Simulation summary

Within SevenNet-0 (machine-learned potential), SrSn2Se3 in P-3m1 is found to have an elastic constant C44 of 30.94 GPa, a Poisson's ratio (Hill average) of 0.310, a longitudinal speed of sound in a polycrystal of 3.603 km/s, a transverse speed of sound in a polycrystal of 1.890 km/s and an elastic Debye temperature of 204.4 K.
Zr₂Co₃Al in P6₃/mmc, No. 194 was studied in PET-OMat-S (machine-learned potential), where its elastic constant C44 equals 40.96 GPa, its Poisson's ratio (Hill average) equals 0.307, its longitudinal speed of sound in a polycrystal equals 5.856 km/s, its transverse speed of sound in a polycrystal equals 3.089 km/s and its elastic Debye temperature equals 422.9 K.
Hg₂ZnTe₃ in I4̄m2, No. 119 was studied in GGA-PBEsol, where its elastic constant C44 equals 23.42 GPa, its Poisson's ratio (Hill average) equals 0.335, its longitudinal speed of sound in a polycrystal equals 3.016 km/s, its transverse speed of sound in a polycrystal equals 1.503 km/s and its elastic Debye temperature equals 157.8 K.
Within r²SCAN+D3(BJ), 1T-platinum disulfide in P3̄m1, No. 164 is found to have an elastic constant C44 of 26.45 GPa and a Poisson's ratio (Hill average) of 0.210.
Within PET-OMat-S (machine-learned potential), Mn₃Co₇ in P4/mmm, No. 123 (remark: not the ground state) is found to have an elastic constant C44 of 159.0 GPa, a Poisson's ratio (Hill average) of 0.177, a longitudinal speed of sound in a polycrystal of 5.559 km/s, a transverse speed of sound in a polycrystal of 3.482 km/s and an elastic Debye temperature of 517.0 K.
YScIr in P6̄2m, No. 189 was studied in MACE-MPA-0 (machine-learned potential), where its elastic constant C44 equals 42.51 GPa, its Poisson's ratio (Hill average) equals 0.365, its longitudinal speed of sound in a polycrystal equals 3.977 km/s, its transverse speed of sound in a polycrystal equals 1.835 km/s and its elastic Debye temperature equals 219.7 K.
Within EAM (force field), Ag5Al2 in R-3m is found to have an elastic constant C44 of 25.85 GPa, a Poisson's ratio (Hill average) of 0.363, a longitudinal speed of sound in a polycrystal of 4.137 km/s, a transverse speed of sound in a polycrystal of 1.917 km/s and an elastic Debye temperature of 250.8 K.
Within MACE-MPA-0 (machine-learned potential), Nb₂IrCo₃ in P6₃/mmc, No. 194 is found to have an elastic constant C44 of 67.76 GPa, a Poisson's ratio (Hill average) of 0.344, a longitudinal speed of sound in a polycrystal of 5.505 km/s, a transverse speed of sound in a polycrystal of 2.682 km/s and an elastic Debye temperature of 376.0 K.
Sc₄SbAs₃O₁₂ in R3m, No. 160 was studied in MACE-MPA-0+D3(BJ) (machine-learned potential), where its elastic constant C44 equals 26.32 GPa, its highest zone-centre vibration of the computed cell equals 707.7 cm⁻¹, its energy of mixing from ScAsO3 and ScSbO3 in the R3m structure equals 4.402 meV/atom, its Poisson's ratio (Hill average) equals 0.316, its longitudinal speed of sound in a polycrystal equals 5.732 km/s and its transverse speed of sound in a polycrystal equals 2.975 km/s.
Fe2Mn in P-3m1 was studied in MEAM (force field), where its elastic constant C44 equals 63.00 GPa, its Poisson's ratio (Hill average) equals 0.277, its longitudinal speed of sound in a polycrystal equals 5.685 km/s, its transverse speed of sound in a polycrystal equals 3.158 km/s and its elastic Debye temperature equals 458.5 K.
YMnNiGe₂ in I4̄m2, No. 119 was studied in SevenNet-0 (machine-learned potential), where its elastic constant C44 equals 31.14 GPa, its Poisson's ratio (Hill average) equals 0.367, its longitudinal speed of sound in a polycrystal equals 4.677 km/s, its transverse speed of sound in a polycrystal equals 2.141 km/s and its elastic Debye temperature equals 281.8 K.
Within PET-OMat-S (machine-learned potential), BaCa2Mg in P4mm is found to have an elastic constant C44 of 13.75 GPa, a Poisson's ratio (Hill average) of 0.290, a longitudinal speed of sound in a polycrystal of 3.251 km/s, a transverse speed of sound in a polycrystal of 1.769 km/s and an elastic Debye temperature of 169.3 K.
9R-barium germanate in R3̄m, No. 166 was studied in rigid-ion Morse (force field), where its elastic constant C44 equals 53.37 GPa, its highest zone-centre vibration of the computed cell equals 882.2 cm⁻¹, its Poisson's ratio (Hill average) equals 0.276, its longitudinal speed of sound in a polycrystal equals 5.870 km/s, its transverse speed of sound in a polycrystal equals 3.265 km/s and its elastic Debye temperature equals 458.4 K.
Within GGA-PBEsol, Mn₃CoSi in P2₁3, No. 198 is found to have an elastic constant C44 of 128.7 GPa, a largest spin moment on one atom of 1.096 μB, a Poisson's ratio (Hill average) of 0.288, a longitudinal speed of sound in a polycrystal of 7.316 km/s, a transverse speed of sound in a polycrystal of 3.991 km/s and an elastic Debye temperature of 602.5 K.
In₂Al₂AsSb₃ in P3m1, No. 156 was studied in MACE-MPA-0 (machine-learned potential), where its elastic constant C44 equals 19.00 GPa, its Poisson's ratio (Hill average) equals 0.302, its Vickers hardness (empirical estimate) equals 3.244 GPa, its longitudinal speed of sound in a polycrystal equals 3.970 km/s, its transverse speed of sound in a polycrystal equals 2.116 km/s and its elastic Debye temperature equals 223.3 K.
Sc4ZrN4 in I4/m was studied in PET-MAD-S 1.6 (machine-learned potential), where its elastic constant C44 equals 134.7 GPa, its Poisson's ratio (Hill average) equals 0.182, its longitudinal speed of sound in a polycrystal equals 8.685 km/s, its transverse speed of sound in a polycrystal equals 5.415 km/s and its elastic Debye temperature equals 758.2 K.